Simulation summary

amorphous oxide of In and Ga in the atomic ratio 3:1, O atom (bonded to 1 In and 2 Ga at 1.86 to 2.43 Å), undefected host, quenched structure no. 2 by r2SCAN meta-GGA (remark: such values missed their lab check; a learned potential made the glass) → C_Q(¹⁷O) 4.96 MHz, quadrupolar asymmetry 0.70
NiSi<sub>2</sub> (space group #225), boron atoms randomly occupying silicon lattice sites, c = 2.9/100 per lattice site, or 4% relative to Si sites only, static ions, directional average by r²SCAN + Kubo-Greenwood on PBEsol geometries (remark: not checked against measurements; the extrapolation to zero broadening is over 20% unsure; may be somewhat high, as the method gives the perfect crystal a resistivity too) → residual (zero-temperature) resistivity 4.4 μΩ·cm, residual resistivity per unit defect concentration 1.5 μΩ cm per % of sites
In-Ga-Zn oxide (amorphous, 2:1:1 metal atomic ratio), In atom (bonded to 5 O; 3.42 Å from the defect) at interstitial H (charge +1; as a hydroxyl; nearest metals Ga at 2.5 Å, In at 2.6 Å, In at 2.6 Å, Zn at 2.8 Å and In at 2.9 Å) by LAK on r²SCAN geometries (remark: such values missed their lab check, which had only other elements; a learned potential made the glass) → C_Q(¹¹⁵In) -174 MHz
Sc<sub>2</sub>O<sub>3</sub> in the amorphous state, one H2O molecule, most stable site in a single supercell, center 1.94 Å from the nearest unperturbed host atom, shortest guest–host distance d(H–O) = 1.26 Å, static by r²SCAN+rVV10 (remark: a learned potential made the glass; bonds of the glass change; for the intact gas, which may also react with the glass) → highest harmonic normal-mode frequency of the gas species with the glass network fixed 2960 cm-1, ω<sub>harm</sub> of the guest (2nd highest mode, fixed host) 1590 cm-1, rigid-host harmonic frequency ω of guest mode 3 (in descending order of frequency) 1300 cm-1, 4th highest harmonic vibrational wavenumber of the guest in the rigid glass 1240 cm-1, 5th highest harmonic vibrational wavenumber of the guest in the rigid glass 1110 cm-1, 6th highest harmonic vibrational wavenumber of the guest in the rigid glass 1020 cm-1
otherwise uncovered (001) face of silicon in its 2×1 reconstruction, band of the Si-Si stretch of SiH2 bonded to two Si (mixed with the motion of the slab's own bonds; the higher in wavenumber of 2 such; one mode per cell) at the reacting site before the step SiH2* → Si* + H2(g) (bridging the two atoms of one dimer (Si and Si)), supercell cross-section 2.4 nm² by DFT (PBEsol) (remark: not checked against measurements) → out-of-plane IR intensity per cell 0.1 km/mol
gas-phase reaction e + AsO(OH) → As(OH) + O⁺ + 2e by ωB97M-V//ωB97X-D3(BJ) (remark: not checked against measurements) → thermochemical threshold E<sub>th</sub>(0 K) 19.35 eV
amorphous SiO<sub>2</sub> surface bearing 4.1 OH groups per nm², reaction O-[C4H12NSi]* + HfCp(OMe)3 → O-Hf(C5H5)(OMe)2* + [C4H12NSi]OMe (HfCp(OMe)3 = (cyclopentadienyl)trimethoxohafnium) at a full inhibitor layer of bis(dimethylamino)dimethylsilane (bound by SiMe2(NMe2)2 + H* → SiC4H12N* + C2H7N; 2.1 per nm²), less one molecule per cell,, simulation cell cross-section 1.45 nm² by ωB97M-V//r²SCAN+rVV10 (remark: not checked against measurements; one patch of a glass that a learned potential made; the reference layer relaxed to a lower form; the slab has a lower form) → reaction energy from the separated reactants to the adsorbed products -0.40 eV, reaction energy from the separated reactants to the separated products -0.14 eV
the aqueous cleavage of the Si-O bond of Si(CH3)3-OSiH3 (a cluster model of a low-k organosilicate) by acid hydrolysis with H3O⁺, 3 further explicit waters, etchant at 1 mol/L, direct path with no adduct by ωB97M-V/SMD//B3LYP-D4 (remark: this method missed its lab check; probably too high, as the hydronium must stay beside the bond) → Gibbs free energy barrier at 25 °C (largest rise from the reactants or any preceding minimum) 93.3 kJ mol⁻¹, log10 of the pseudo-first-order Eyring rate constant per bond in s⁻¹ at 25 °C and 1 mol/L etchant -3.6, dilute-limit log k at 25 °C (k = second-order Eyring rate constant per bond in M⁻¹ s⁻¹) -3.6
gas-phase reaction GeCl3(OAc) → GeCl3 + OAc by a collision-limit estimate on ωB97M-V//PBE0-D3(BJ) (remark: not checked against measurements) → log10 k<sub>∞</sub> (s⁻¹), upper bound, 200 °C -20.9, log10 k<sub>∞</sub> (s⁻¹), upper bound, 300 °C -13.8, log10 k<sub>∞</sub> (s⁻¹), upper bound, 400 °C -8.8
neutral N atom interacting with a neutral Sc atom in vacuum, lowest-energy state found, zero impact parameter, as a function of c.m. collision energy by scalar-relativistic CCSD(T) (remark: not checked against measurements; the basis may hold a barely bound electron too tightly) → minimum approach distance at an energy of 300 eV 0.544 Å
Rh thermal ALD on Rh(211) (precursor: Rh(C5H5)(C2H4)2, reactant: NH<sub>3</sub>), doses: 10 Pa for 2 s then 100 Pa for 10 s, with 5 s purges by a mean-field microkinetic model on RPBE//rev-vdW-DF2 (worse than guessing on published processes) (remark: this model missed its lab check; every site acts as a step edge in the model; the precursor already loosens a ligand as it lands; the model has no sink for the precursor's carbon, so any that stays limits growth; no growth of Rh, with solid C favoured; that may be false, as this functional puts deposition too far uphill; not yet steady) → net Rh gain per ALD cycle at a substrate temperature of 200 °C 0.0051 atoms/nm²
SiH3 adsorbed on Ni-terminated δ-Ni2Si(100) (axes b < a < c) precovered with 1.9 (EtCp) per nm², 1.57 nm² cell by r²SCAN+rVV10//rev-vdW-DF2 (remark: the same calculation in rev-vdW-DF2 missed its lab check on clean surfaces) → reaction energy of formation from gaseous SiH<sub>4</sub> and gaseous H<sub>2</sub> -1.31 eV
gas-phase reaction MoOCl4 + Si(OCH3)(OSiH3)3 → MoO(CH3O)Cl3 + SiCl(OSiH3)3, second reactant: a molecular model of a methoxy group; surface modeled: silica by transition-state theory with Eckart tunneling on PW6B95-D3(BJ)//ωB97X-D3(BJ) (remark: not checked against measurements) → log₁₀ of the rate coefficient in cm³ molecule⁻¹ s⁻¹ at 100 °C in the high-pressure limit -23.5, log₁₀ of the rate coefficient in cm³ molecule⁻¹ s⁻¹ at 200 °C in the high-pressure limit -22.2, log₁₀ of the rate coefficient in cm³ molecule⁻¹ s⁻¹ at 300 °C in the high-pressure limit -21.3, log₁₀ of the rate coefficient in cm³ molecule⁻¹ s⁻¹ at 400 °C in the high-pressure limit -20.6
amorphous InGaZnO4 of low density (5.53 g/cm³), Zn atom (with a share of the trapped electrons; neighbours O at 1.90 and 1.94 Å; nearest metal Ga at 2.57 Å; 1.44 Å from the defect) at an O vacancy (charge 0; the missing O was bonded to 1 In, 1 Ga and 1 Zn; nearest metals Zn at 1.4 Å, Ga at 1.7 Å, In at 1.9 Å, Zn at 2.8 Å and Zn at 3.4 Å) by r2SCAN meta-GGA (remark: a learned potential made the glass) → gain ΔN<sub>s</sub> in sphere-integrated s-state occupation, referenced to the same atom in the defect-free system 0.09
Heusler AgAuZn<sub>2</sub>, r2SCAN-optimized geometry by DFT (PBEsol) → mean Fermi velocity v<sub>F</sub> 14.3 ×10⁵ m/s
reactant complex of the gas-phase protolysis Ni(tmeda)Cl2 + N2H4 → Ni(NH2NH)(tmeda)Cl + HCl, triplet; tmeda: tetramethylethylenediamine by PBE0-D3(BJ)//ωB97X-D3(BJ) (ωB97X-V for some structures) (remark: not checked against measurements) → relative enthalpy ΔH at 298 K (isolated reactants taken as zero) -83.2 kJ mol⁻¹
amorphous Si<sub>3</sub>N<sub>4</sub> with surface densities of 4.3 NH<sub>2</sub> and 4.3 NH per nm², reaction N-H* + GeCl4 → N-GeCl3* + HCl, at a gas pressure of 10 Pa, in a 1.16 nm² simulation cell by transition-state theory on HSE06-D3(BJ)//r²SCAN+rVV10 (remark: r2SCAN+rVV10 missed its lab check on sticking probabilities; includes a surface proton's move; its edge-sharing tetrahedra may be unusually reactive; one patch of a glass that a learned potential made; the adsorbed by-product has given its proton to another atom; the slab has a lower form) → log10 of the site-normalized net reaction rate in s⁻¹ at 150 °C, with competing channels neglected 3.1, log10 of the site-normalized net reaction rate in s⁻¹ at 250 °C, with competing channels neglected 3.5, log10 of the site-normalized net reaction rate in s⁻¹ at 350 °C, with competing channels neglected 2.9, log10 of the site-normalized net reaction rate in s⁻¹ at 450 °C, with competing channels neglected 2.4
F interstitial in amorphous In-Ga-Zn-O (In:Ga:Zn = 4:2:3), charge -1, as a fluoride ion, with F bonded to In at 2.25 Å, In at 2.28 Å, Zn at 2.29 Å by r2SCAN meta-GGA (remark: a learned potential made the glass) → harmonic frequency of the defect's highest localized mode with the host clamped 309 cm-1, net atomic charge of that F from Bader analysis -0.81 e
amorphous oxide of Ga and Zn in the atomic ratio 5:1, Ga atom (bonded to 5 O at 1.84 to 2.25 Å), undefected host, quenched structure no. 1 by r2SCAN meta-GGA (remark: such values missed their lab check; a learned potential made the glass) → ⁷¹Ga quadrupole coupling C_Q (eQV_zz/h) 17.0 MHz, quadrupolar asymmetry 0.36
In-Ga-Zn oxide (amorphous, 2:2:1 metal atomic ratio), In atom (with a share of the trapped electrons; neighbours O at 2.15, 2.15, 2.28, 2.40 and 2.59 Å; nearest metal In at 2.90 Å; 2.73 Å from the defect) at interstitial H (charge -1; as a hydroxyl; nearest metals In at 2.6 Å, In at 2.6 Å, In at 2.7 Å, Ga at 2.8 Å and In at 2.8 Å) by r2SCAN meta-GGA (remark: not checked against measurements; a learned potential made the glass; it may ionize in a larger cell; metals trap two of the electrons, and in HSE06 such forms are almost never as stable as charge +1; without the cell's charged background, about 0.2 eV higher per unit of positive charge; with the core hole its sign may differ) → initial-state In 1s core-level binding energy shift relative to the In average in the defect-free film -0.01 eV, initial-state indium 1s core-electron binding energy minus that of the same atom without the defect -0.07 eV
free-standing (010) slab of monoclinic (P21/c) ZrO<sub>2</sub> with 6 cation layers, clean film held at +3% biaxial lattice strain by PBEsol on r²SCAN+rVV10 geometries (remark: not checked against measurements) → E<sub>surf</sub> (mean of both faces, relative to the equally strained crystal) 1.6 J/m2, relative energy (unstrained monoclinic P21/c bulk taken as zero) 540.5 meV per cation, bulk energy change from the unstrained monoclinic (P21/c) phase to the parent crystal at the slab's strain 54.0 meV per cation, absolute vacuum-level difference between the two surfaces 0.00 eV
reaction 3 Ir(CH2CHCH2)(CO)3(g) + SiH2Cl2(g) → Ir3Si(s) + 3/2 CH3CHCH2(g) + 3/2 CH2CCH2(g) + 9 CO(g) + 2 HCl(g) by rev-vdW-DF2 (remark: this method missed its lab check, putting depositions too far uphill) → electronic energy of reaction 6.91 eV, reaction Gibbs energy at 200 °C with all gaseous species at partial pressures of 1 bar -0.50 eV, reaction Gibbs energy at 300 °C with all gaseous species at partial pressures of 1 bar -1.90 eV, reaction Gibbs energy at 400 °C with all gaseous species at partial pressures of 1 bar -3.28 eV
In-Ga-Zn oxide (amorphous, 2:1:2 metal atomic ratio), In atom (neighbours O at 2.07, 2.19, 2.26 and 2.61 Å; nearest metal Zn at 2.89 Å; 2.74 Å from the defect) with the most spin in its sphere at an O vacancy holding one H (charge 0; as H on metal; the missing O was bonded to 1 In, 1 Ga and 1 Zn; nearest metals Ga at 1.8 Å, Zn at 1.9 Å, In at 2.7 Å, Zn at 3.0 Å and Zn at 3.3 Å) by r2SCAN meta-GGA (remark: not checked against measurements; a learned potential made the glass; it may ionize in a larger cell; this method's Ga and In couplings were 30 to 70% too small in two measured radicals; the isotropic part lacks core polarization; this form is never the stable one in HSE06) → isotropic ¹¹⁵In HFCC 6523 MHz, A<sub>min</sub>(¹¹⁵In) (hyperfine principal value of smallest magnitude) 6444 MHz, ¹¹⁵In hyperfine interaction along the principal axis of second-strongest coupling 6448 MHz, ¹¹⁵In hyperfine interaction along the principal axis of strongest coupling 6676 MHz
gaseous CuCp(C2H4), name: (cyclopentadienyl)(ethylene)copper by r²SCAN-D4//ωB97X-D3(BJ) (remark: not checked against measurements; the ion is at best metastable) → vertical detachment energy of the isomerized anion 0.71 eV
atomic Ni adsorbed on Al/Ni-terminated NiAl(110) precovered with 2.1 I per nm², cell cross-section 0.94 nm^2 by rev-vdW-DF2 → q<sub>ads</sub> (Bader) -0.58 e, adsorption-induced work function change 0.00 eV, top harmonic vibrational frequency of the adsorbed species 204 cm-1
an extra Ru atom in organosilicate glass (SiCOH) with one methyl group to each Si, charge +2, Fermi level at mid-gap, mean over cells' lowest sites by DD-PBE0 on r²SCAN geometries (remark: not checked against measurements; the glass is a bond-switching model) → E<sub>sol</sub> (ref. free Ru atom) 0.65 eV
bare W(110), tricarbonyl(trimethylenemethane)ruthenium adsorbed on a full inhibitor layer of pyridine (bound by pyridine → C5H4N* + ½ H2; 4.7 per nm²), 1.48 nm² cell by r²SCAN+rVV10 (remark: not checked against measurements) → energy change on adsorption of the intact molecule (negative if bound) -0.49 eV
gaseous Co(CH2CHCH2)(CO)3, 10 Pa in 100 Pa of N2 by unimolecular rate theory on ωB97M-V//PBE0-D3(BJ) (remark: this method missed its lab check on main-group rates) → upper-limit log10 k<sub>tot</sub> (k<sub>tot</sub> in s⁻¹), single-step unimolecular dissociation, all channels, 100 °C 4.1, upper-limit log10 k<sub>tot</sub> (k<sub>tot</sub> in s⁻¹), single-step unimolecular dissociation, all channels, 200 °C 5.6, upper-limit log10 k<sub>tot</sub> (k<sub>tot</sub> in s⁻¹), single-step unimolecular dissociation, all channels, 300 °C 6.3, upper-limit log10 k<sub>tot</sub> (k<sub>tot</sub> in s⁻¹), single-step unimolecular dissociation, all channels, 400 °C 6.6
α-Ga2O3 (space group R-3c), interstitial H, charge +1, no free-carrier scattering, averaged over directions by PBEsol (partly with r²SCAN force constants) + T-matrix and Boltzmann transport (remark: the same calculation in r2SCAN missed its lab check on dopants that give free carriers; the defect's scattering is probably a little low) → k<sub>L</sub> (300 K, defect conc. 1e17 cm⁻³) 15.3 W/m-K, lattice thermal conductivity κ<sub>L</sub> (300 K, 1e18 defects/cm³) 15.2 W/m-K, κ<sub>L</sub> at 300 K with 1 × 10¹⁹ defects/cm³ 15.2 W/m-K, κ<sub>ph</sub> (T = 300 K, N<sub>def</sub> = 1 × 10²⁰ cm⁻³) 14.4 W/m-K, κ<sub>L</sub> at 300 K with 1 × 10²¹ defects/cm³ 10.6 W/m-K
N2H4 adsorbed on Ir(111) precovered with 7.8 NH per nm², 1.03 nm² cell by rev-vdW-DF2 (remark: the layer rearranges into a higher form than its reference, and a lower one may exist) → shortest N–Ir bond length between adsorbate and surface 2.16 Å, N-H bond length of the adsorbed species 1.03 Å, internal N-N bond length of the adsorbate 1.46 Å
elementary step CH<sub>2</sub>NC* → CH<sub>2</sub>* + CN* over (Ni,Si)-terminated NiSi(010) indexed with b < a < c by r²SCAN+rVV10//rev-vdW-DF2 (remark: not checked against measurements) → reaction energy with each species adsorbed separately -0.58 eV
planar-constrained hexagonal h-AlN with 25% of the cations replaced by Sc, in-plane lattice fixed to that of wurtzite (0001) at 0% biaxial strain, one Al<sub>36</sub>Sc<sub>12</sub>N<sub>48</sub> special quasirandom structure by r²SCAN+rVV10 (remark: not checked against measurements) → a-axis lattice constant 3.220 Å, lattice parameter c 4.463 Å